Computed values

compound & symmetry & case & functional & remark & result \\
\hline
Cu & Fm-3m & Ti on Cu's site at the top of the slip by 1/6[11-2] on (111) & r²SCAN & not checked against measurements & segregation energy (on the site nearest the fault plane, negative if bound) -0.037 eV; change in the fault energy per 1% of sites (estimated for a dilute random solution) -1.9 mJ/m² \\
gaseous VI2 & - & name: vanadium diiodide & ωB97M-V//ωB97X-D3(BJ) & - & ground-state spin multiplicity 4 \\